Al₈BiAs₇ in #216 | r2SCAN | volume: 24 Å³ per atom
TmMn₂ in #194 | r2SCAN | bulk modulus: 58 GPa